Computed values

- tetragonal KLiMoN2 (P-4m2, No. 115): PET-OMat-S (machine-learned potential) (remark: without LO-TO splitting) highest Γ-point phonon frequency 652 1/cm
- AgBiO2 (P4mm), at 4.5 GPa: PBEsol lattice parameter a 4.017 Å, ρ 10.36 g/cm³, nearest-neighbor distance averaged over all atoms 2.272 Å, shortest Ag–X distance (X in the first shell) 2.305 Å, largest Ag–ligand distance in the first coordination shell 2.305 Å, ΔV/V0 -6.303 %
- Ba2PSbSe6 (Fm-3m): revPBE+D3(BJ) density of states within about 0.2 eV of the Fermi energy 0.662 states/eV per atom
- monoclinic BaScGa8 (C2/m, No. 12): optB86b-vdW (remark: doubtful) density of states within about 0.2 eV of the Fermi energy 0.395 states/eV per atom